dibarium ferrite (Ama2), (010) surface
functional: r2SCAN
surface energy γ: 0.72 J/m^2

Cu3FeGa2Rh2O9 (P-6m2)
functional: r2SCAN+U
average volume per atom: 11.3 A^3/atom

Pa2CrSi2 (Amm2)
functional: r2SCAN
maximum on-site magnetic moment: 2.73 μ_B
magnetization: 0.00 T
absolute value of the spin polarization at EF: 0.00 %
energetic preference for ferromagnetism over the lowest-lying alternative ordering: -116 meV per magnetic atom

CaGaAlSe4 (P4/nbm)
functional: r2SCAN+rVV10
elastic shear modulus: 23 GPa
modulus of elasticity in tension: 58 GPa

NiTiO3 (R3c), (11-20) surface
functional: r2SCAN+U
IP: 6.80 eV

As9F (P-3), (0001) surface
functional: r2SCAN+rVV10
surface energy γ: 0.13 J/m^2

ScTiTa2B8 (Pmmm), (001) surface
functional: r2SCAN
surface energy γ: 3.49 J/m^2

CoInTeO5 (P-1)
functional: r2SCAN+U+rVV10
maximum on-site magnetic moment: 2.57 μ_B
magnetization: 0.00 T
energetic preference for ferromagnetism over the lowest-lying alternative ordering: -19 meV per magnetic atom

vanadium ditelluride (Pa-3)
functional: r2SCAN+rVV10
calculated E_gap: 0.46 eV

LiMn2Pt2Ga (Pmmm)
functional: r2SCAN
formation energy: -0.53 eV per atom

Ca2TiVN4 (P4mm)
functional: r2SCAN
formation energy: -1.44 eV per atom

CoSi2Bi (Immm)
functional: r2SCAN+rVV10
formation energy: 0.34 eV per atom